GaAl3P2As2 (space group R3m), neutral interstitial F atom (F_i), 32-atom supercell by MS2 -> computed largest energy gap near the Fermi level 1.803 eV, computed ε(lowest unoccupied) − ε(highest occupied) 0.000 eV
Ti2CoNi2Si4 (space group P3m1), (11-20)-oriented surface, 3.8 Å slab by r2SCAN+rVV10 -> electron work function 4.38 eV
RhTeBr, sheet by DFT-HSE06 -> computed largest energy gap near the Fermi level 2.141 eV, computed ε(lowest unoccupied) − ε(highest occupied) 2.141 eV
Bi2STeI2, sheet by MS-B86bl (remark: doubtful) -> IP 6.10 eV
Mn3Rh (space group Pm-3m), (111)-oriented surface, 8.2 Å slab by HISS -> computed band gap 0.00 eV
Al8As7Sb (space group Cm) by DD-RSH-CAM -> computed largest energy gap near the Fermi level 1.673 eV, computed ε(lowest unoccupied) − ε(highest occupied) 1.673 eV
La2YPt4Ga3 (space group C222), Pb substituting for Ga (8-fold site), 1 in 9 by DFT-r2SCAN (remark: doubtful) -> ΔE_sub 0.23 eV
A15 W3Si, neutral interstitial H atom (H_i), 32-atom supercell by DFT-r2SCAN -> max. displacement of host atoms 0.120 angstrom
Y3Ni2Si2 (space group Immm), (100)-oriented surface, 4.0 Å slab by DFT-PBEsol -> electron work function 3.58 eV
CoNi2Cu5 (space group R3m), (11-20)-oriented surface, 6.2 Å slab by DFT-r2SCAN -> density of electronic states g(E) within roughly 0.2 eV on either side of the Fermi level 0.542 states/eV per atom, spin polarization near the Fermi level -46.77 %, highest spin magnetic moment among all atomic sites 2.142 μB
Ca2Ta2O7 (space group Fd-3m), Sb substituting for Ca, 1 in 8 by DFT-HSE06 -> computed largest energy gap near the Fermi level 2.422 eV, computed ε(lowest unoccupied) − ε(highest occupied) 0.044 eV, total spin magnetic moment of the cell 1 μB, highest spin magnetic moment among all atomic sites 0.183 μB
GeSbF5 (space group P1), Sn substituting for Sb (Sn_Sb) (site 2 of 2), 1/4 substitution by DFT (LDA) -> total spin magnetic moment of the cell 1 μB, highest spin magnetic moment among all atomic sites 0.410 μB